rock-salt NbC, neutral V_C center, 54-atom cell
functional: optB88-vdW
density of states within about 0.4 eV of the Fermi level: 0.400 states/eV per atom

NbTiAl10 in P312, Sn substituting for Al (site 2 of 5), 1 in 30
functional: PBEsol
density of states within about 0.4 eV of the Fermi level: 0.576 states/eV per atom

MoRe₃S₄Te₄ in R3m
functional: r²SCAN
remark: doubtful
density of states within about 0.4 eV of the Fermi level: 0.240 states/eV per atom

Ti₂HfCN₂ in Immm, Bi_Ti center, 25% Bi
functional: LDA
density of states within about 0.4 eV of the Fermi level: 0.376 states/eV per atom

PtNiAl₄ in I422
functional: MS2
density of states within about 0.4 eV of the Fermi level: 0.397 states/eV per atom

monoclinic BaBiO₃ in C2/m
functional: r²SCAN
density of states within about 0.4 eV of the Fermi level: 0.062 states/eV per atom

TiPtS2Se2 in P-3m1
functional: SCAN
density of states within about 0.4 eV of the Fermi level: 0.362 states/eV per atom

MnP-type PdGe in Pnma
functional: PBE
density of states within about 0.4 eV of the Fermi level: 0.292 states/eV per atom

Hf₃Se₅Te in P3m1, neutral Seᵢ center, 36-atom cell
functional: PBE
density of states within about 0.4 eV of the Fermi level: 0.233 states/eV per atom

Au₁₀SbAs in R32
functional: LAK
density of states within about 0.4 eV of the Fermi level: 0.289 states/eV per atom

ZrTi₂C₃ in P-3m1, neutral V_C center (next to 3 Ti and 3 Zr), 24-atom cell
functional: r²SCAN+SOC
density of states within about 0.4 eV of the Fermi level: 0.224 states/eV per atom

Ti2CN in P-3m1, Hf substituting for Ti, 25% Hf
functional: r²SCAN
density of states within about 0.4 eV of the Fermi level: 0.311 states/eV per atom

hexagonal ReB2 in P63/mmc, Se substituting for B, 1 in 16
functional: TPSS
density of states within about 0.4 eV of the Fermi level: 0.157 states/eV per atom

ZrW₂ in Fd-3m, neutral V_W center, 24-atom cell
functional: r²SCAN
density of states within about 0.4 eV of the Fermi level: 0.696 states/eV per atom

Au₅Sb in R32, Pb_Sb center, 1 in 4
functional: PBE+D3(BJ)
remark: doubtful
density of states within about 0.4 eV of the Fermi level: 0.289 states/eV per atom

perovskite-type LaRh₃B, N_B center, 1 in 8
functional: PBEsol
remark: doubtful
density of states within about 0.4 eV of the Fermi level: 0.467 states/eV per atom